reaction Rh(cyclo[CCH2CH2CHCHCH2CH2CH])(acac)* → Rh(acac)* + cyclo[CCH2CH2CHCHCH2CH2CH]* on Rh(211), acac: acetylacetonate
functional: harmonic transition-state theory on RPBE//rev-vdW-DF2
log10 k_b (s⁻¹ per site, unit coverages) at 300 °C: 6.9

the reaction Si2H6* → 2 SiH3* on Si-terminated Mo3Si(110) precovered with 7.4 Br per nm², 1.35 nm² cell
functional: harmonic transition-state theory on RPBE//rev-vdW-DF2
remark: the layer rearranges into a higher form than its reference, and a lower one may exist; an adsorbed state may be short-lived; the saddle has no imaginary mode on a rigid slab; the saddle is mainly another motion than the bond's breaking
log10 k_b (s⁻¹ per site, unit coverages) at 300 °C: -9.6

reaction Ti(CH3)2Cp2* → Ti(CH2)(CH3)Cp2* + H* on Si/Ti-terminated C54-TiSi2(131) (axes a < b < c)
functional: harmonic transition-state theory on r2SCAN+rVV10//rev-vdW-DF2
remark: the same calculation in rev-vdW-DF2 missed its lab check on barriers; an adsorbate's ring lies on the surface, and has nearly left its metal; the barrier may be too low, as DFT didn't follow the whole path
log10 k_b (s⁻¹ per site, unit coverages) at 300 °C: 6.3

reaction Ru(dmpd)2* + O* → Ru(CH3C(CH2)CC(CH2)CH3)(dmpd)* + OH* on Ru(10-11), dmpd: 2,4-dimethylpentadienyl
functional: harmonic transition-state theory on RPBE//rev-vdW-DF2
remark: close to its periodic image, so may depend on the cell's size
log10 k_b (s⁻¹ per site, unit coverages) at 300 °C: -12.0

reaction cyclo[CCHCHCHCHCH]* → cyclo[CCCHCHCHCH]* + H* on Ru/Si-terminated CsCl-type RuSi(110) precovered with 12.3 Si per nm², A = 0.97 nm²
functional: harmonic transition-state theory on rev-vdW-DF2
remark: this method missed its lab check on clean surfaces' barriers; the barrier may be too high, as the path starts above the reactants' lowest state; the surface itself rearranges
log10 k_b (s⁻¹ per site, unit coverages) at 300 °C: 2.9

the reaction HI* → H* + I* on Mo(110) precovered with 2.3 acac per nm², 1.75 nm² cell, acac: acetylacetonate
functional: harmonic transition-state theory on rev-vdW-DF2
remark: this method missed its lab check on clean surfaces' barriers; the layer rearranges into a higher form than its reference, and a lower one may exist; the layer has a lower arrangement that the search missed; the saddle is mainly another motion than the bond's breaking
log10 k_b (s⁻¹ per site, unit coverages) at 300 °C: -13.2

surface reaction AlH(CH3)2* + CuI* → AlH(CH3)2I* + Cu* on an Al/Cu-terminated θ-CuAl2(101) slab
functional: harmonic transition-state theory on RPBE//rev-vdW-DF2
remark: a bond is so stretched that an adsorbate may be little more than its pieces
log10 k_b (s⁻¹ per site, unit coverages) at 300 °C: 7.3

the reaction Ir(Cp)* + O* → Ir(cyclo[CCHCHCHCH])* + OH* on Ir(100)
functional: harmonic transition-state theory on RPBE//rev-vdW-DF2
remark: an adsorbate's ring lies on the surface, and has nearly left its metal
log10 k_b (s⁻¹ per site, unit coverages) at 300 °C: 5.5

reaction Si3H8* → SiH3SiH2* + SiH3* on Co/Si-terminated CoSi(100) precovered with 1.9 (EtCp) per nm², A = 1.56 nm²
functional: harmonic transition-state theory on RPBE//rev-vdW-DF2
log10 k_b (s⁻¹ per site, unit coverages) at 300 °C: 1.5
log10 of the reactive sticking coefficient at 300 °C, neglecting site blocking by the layer: -0.8